Computed values

[ωB97M-V//ωB97X-D3(BJ)] O atom loss from gas-phase SeO2Br⁻ to give SeOBr⁻ (remark: not checked against measurements; a ground state's spin is unsure): dissociation energy at 0 K = 4.58 eV
[ωB97M-V//ωB97X-D3(BJ)] gas-phase dissociation Mo(NtBu)Me2⁺ → Mo(NtBu)Me + CH3⁺ (remark: not checked against measurements): dissociation energy at 0 K = 6.01 eV
[ωB97M-V//ωB97X-D3(BJ)] unimolecular decomposition of PbO⁻ to Pb and O⁻ in vacuum (remark: not checked against measurements; unsure, as CCSD(T) disagrees; an atom's spin-orbit lowering may be too small): dissociation energy at 0 K = 3.21 eV
[ωB97M-V//ωB97X-D3(BJ)] gas-phase dissociation Sn(tBu)(NMe2)2⁻ → Sn(tBu)(NMe2)⁻ + NMe2 (remark: not checked against measurements): dissociation energy at 0 K = 2.60 eV
[ωB97M-V//ωB97X-D3(BJ)] gas-phase dissociation nHexNH2⁺ → NH2CH2CH2CH2CH2⁺ (rearranged) + C2H5, parent molecule: hexylamine (remark: not checked against measurements): dissociation energy at 0 K = 0.30 eV
[ωB97M-V//ωB97X-D3(BJ)] gas-phase dissociation Si(NHtBu)⁻ → Si + NHtBu⁻ (remark: not checked against measurements; a ground state's spin is unsure; the ion is at best metastable): dissociation energy at 0 K = 3.46 eV
[ωB97M-V//ωB97X-D3(BJ)] F atom loss from gas-phase SnF(NH2)3⁻ to give Sn(NH2)3⁻ (remark: not checked against measurements): dissociation energy at 0 K = 3.54 eV
[ωB97M-V//ωB97X-D3(BJ)] gas-phase dissociation SnMeF⁺ → SnF + CH3⁺ (remark: not checked against measurements): dissociation energy at 0 K = 3.48 eV
[ωB97M-V//ωB97X-D3(BJ)] the gas-phase dissociation B(CF3)⁺ → B⁺ + CF3 (remark: not checked against measurements): dissociation energy at 0 K = 1.54 eV
[ωB97M-V//ωB97X-D3(BJ)] gas-phase dissociation Ir(iPr-amd)⁺ → Ir⁺ + iPr-amd, iPr-amd: N,N'-diisopropylacetamidinato (remark: not checked against measurements; a ground state's spin is unsure): dissociation energy at 0 K = 6.13 eV
[ωB97M-V//ωB97X-D3(BJ)] gas-phase dissociation IrMeF⁻ (rearranged) → IrMe + F⁻ (remark: not checked against measurements; unsure, as CCSD(T) disagrees; includes a large, rough spin-orbit shift; a ground state's spin is unsure): dissociation energy at 0 K = 2.81 eV
[ωB97M-V//ωB97X-D3(BJ)] InH3⁻ + H2O dissociation channel of gas-phase InH3(OH2)⁻ (a loose complex of fragments) (remark: not checked against measurements): dissociation energy at 0 K = 0.39 eV
[ωB97M-V//ωB97X-D3(BJ)] the gas-phase dissociation AlOF2⁻ → AlOF + F⁻ (remark: not checked against measurements): dissociation energy at 0 K = 4.99 eV
[ωB97M-V//ωB97X-D3(BJ)] gas-phase dissociation Cu(acac)(SMe2)⁺ → Cu(SMe2)⁺ + acac, acac: acetylacetonato (remark: not checked against measurements; the double hybrid and the other functionals disagree): dissociation energy at 0 K = 2.99 eV
[ωB97M-V//ωB97X-D3(BJ)] the gas-phase dissociation HfCl3(OSiH3)⁺ → HfCl3 + SiH3O⁺ (rearranged) (remark: not checked against measurements): dissociation energy at 0 K = 1.35 eV
[ωB97M-V//ωB97X-D3(BJ)] the gas-phase dissociation Sn(OtBu)⁺ → Sn⁺ + OtBu (remark: not checked against measurements): dissociation energy at 0 K = 4.02 eV
[ωB97M-V//ωB97X-D3(BJ)] gas-phase dissociation InMe3(PMe3)⁻ (in loosely held pieces) → InMe2(PMe3)⁻ + CH3 (remark: not checked against measurements; the ion is at best metastable; a dipole-bound anion wouldn't show in this basis): dissociation energy at 0 K = 1.76 eV
[ωB97M-V//ωB97X-D3(BJ)] the gas-phase dissociation Hf(NH2)(NMe2)⁺ → Hf(NMe2)⁺ + NH2 (remark: not checked against measurements): dissociation energy at 0 K = 4.19 eV
[ωB97M-V//ωB97X-D3(BJ)] gas-phase I-loss channel [SiFClBrI]⁺ → [SiFClBr]⁺ + I (remark: not checked against measurements): dissociation energy at 0 K = 1.13 eV
[ωB97M-V//ωB97X-D3(BJ)] gas-phase bond cleavage in GaI3⁻ yielding GaI2 + I⁻ (remark: not checked against measurements): dissociation energy at 0 K = 1.94 eV
[ωB97M-V//ωB97X-D3(BJ)] Cu⁻ + PF3 dissociation channel of gaseous Cu(PF3)⁻ (remark: not checked against measurements): dissociation energy at 0 K = 0.46 eV
[ωB97M-V//ωB97X-D3(BJ)] gas-phase dissociation Mo(CO)(PMe3)⁺ → Mo(CO) + PMe3⁺ (remark: not checked against measurements): dissociation energy at 0 K = 4.02 eV
[ωB97M-V//ωB97X-D3(BJ)] reaction ZrCl2(OH)2⁺(g) → ZrCl2(OH)⁺(g) + OH(g) (remark: not checked against measurements): dissociation energy at 0 K = 2.26 eV
[ωB97M-V//ωB97X-D3(BJ)] the gas-phase dissociation SbCl4⁻ → SbCl3 + Cl⁻ (remark: not checked against measurements): dissociation energy at 0 K = 1.77 eV